Calculations on a Ga vacancy next to a F-on-O substitution in β-Ga2O3 (C2/m) (charge +1, spin 3/2, on the Ga site with 4 O at a mean 1.84 Å and the O site with 3 Ga at a mean 1.91 Å, about Cs symmetry, nucleus: Ga with 6 O at 1.93 to 2.07 Å, 1.99 Å from the atom with the most spin, mean of 2 alike) with PBEsol on HSE06 geometries (remark: the ground state is unsure) yield a nuclear quadrupole coupling constant (NQCC) of gallium-69 of 10.4 MHz and a Voronoi spin population of the atom of -0.006 electrons.
With r2SCAN, we obtain for a C-on-N substitution next to a B-on-Si substitution in beta-Si3N4 (q = 0, N site (3 × Si, 1.73 Å)) (remark: such values missed their lab check; the frozen core may make Si's shifts 10 to 20% too large) a Si 2p binding-energy shift from the defect-free crystal in the initial-state approximation (average of 2 atoms 2.4 Å from the defect center) of -0.19 eV, an initial-state chemical shift of the silicon 2p binding energy for one atom 2.6 Å from the centre of the defect, referenced to the perfect lattice of 0.16 eV, an initial-state Si 2p core-level binding-energy shift relative to the perfect crystal (single atom 3.2 Å from the defect center, lower value of the 2 inequivalent sites at that distance) of -0.26 eV, a Si 2p BE shift vs. defect-free bulk in the initial-state approximation (single atom 3.2 Å from the defect centre, higher-valued of 2 environments at this distance) of -0.16 eV, an initial-state chemical shift of the silicon 2p binding energy for one atom 3.4 Å from the centre of the defect, referenced to the perfect lattice of -0.33 eV and a Si 2p binding-energy shift from the defect-free crystal in the initial-state approximation (average of 2 atoms 3.5 Å from the defect center) of 0.48 eV.